Simulation summary

r²SCAN+rVV10//rev-vdW-DF2 run on reaction cyclo[CH2CH2CHCHCH]* → CpH* + H* on Ni/Si-terminated NiSi(010) (axes b < a < c) (remark: the same calculation in rev-vdW-DF2 missed its lab check) finished: activation barrier from the adsorbed reactant = 0.34 eV
rev-vdW-DF2 run on Ru(C2H5)F4* → Ru(C2H4)F4* + H* on Ru(0001) (remark: this method missed its lab check) finished: activation barrier from the adsorbed reactant = 0.71 eV